{"formula": "short-circuited metal-insulator-metal stack (metal: Mo(110), insulator: wurtzite Al₀.₆₇Sc₀.₃₃N(0001))", "case": "8 cation planes thick, ordered alloy with zigzag chains of the rarer cation, bcc Mo strained to fit the film, abrupt single-domain model, with Nb in place of the metal of the electrode's first plane at its top interface", "xc": "TASK on r2SCAN+rVV10 geometries", "remark": "not checked against measurements; such voltages were far off in lab checks, mostly with the wrong sign", "built-in voltage (top electron barrier minus bottom, at zero displacement field) [V]": -0.26}